DFT-HSE06 gives S on Ga's site in Ga2TeS2 (Cc) (site 4a at 0 0.07 0) (remark: further charges may be stable) a (0/+) defect level above the top of the valence band of 0.78 eV, a (0/+) defect level below the bottom of the conduction band of 1.75 eV, a (−/0) defect level above the top of the valence band of 1.14 eV, a (−/0) defect level below the bottom of the conduction band of 1.39 eV, a (3−/−) defect level above the top of the valence band of 1.91 eV and a (3−/−) defect level below the bottom of the conduction band of 0.62 eV.
DFT-r2SCAN gives a (001)-oriented surface of Cu2MgSiSe2S2 (No. 42) (outermost layer a half layer of Cu, subsurface 2 S, from the bulk band edges) a conduction band minimum below the vacuum level of 3.20 eV.
r2SCAN+rVV10 gives the point defect V(Se)^{×} in Ag2BeSnSe4 (No. 82) (Se-rich) a defect formation energy without geometry optimisation of 3.04 eV and a change in total magnetic moment of 0.0 Bohr magnetons.
r2SCAN+rVV10 with HSE06 band edges gives the point defect La(Ca) in Ca5MgTe6 (No. 12) (site 2a at 0 0 0, in the growth that favours it most) a formation energy (charge +1, Fermi level at VBM) of -1.53 eV, a formation energy (charge -1, Fermi level at VBM) of 3.31 eV and a formation energy (charge -2, Fermi level at VBM) of 6.21 eV.